SnSi2Ge3(11-20) surface (space group P3m1), H-terminated 4.1 Å slab; DFT-PBEsol; slab thickness between the outermost non-H nuclei 2.145 Å; shortest distance between non-H atoms 2.389 Å
AlBN2 (space group P3m1); HSEsol; theoretical largest energy gap near the Fermi level 5.369 eV; theoretical ε(lowest unoccupied) − ε(highest occupied) 5.369 eV